Task: estimate the r²SCAN+D3(BJ) result for a sheet of TiSnSSe3 [Pm] (2 layers).
Answer: density of states within about 0.2 eV of the Fermi level 0.181 states/eV per atom

Task: estimate the DFT-PBE result for Ti$_{2}$FeCo$_{2}$Ga [Cmcm].
Answer: volume 13 Å³/atom

Q: What does DFT-r2SCAN give for ZrPtSi$_{2}$ [Pmma] (remark: doubtful: it includes the strain energy of another functional's geometry)?
A: The energy of formation is -0.7 eV/atom.

Q: What does PET-OMAD-S+D3(BJ) (machine-learned potential) give for In$_{2}$PSb [P3m1]?
A: The volume is 29 Å³/atom.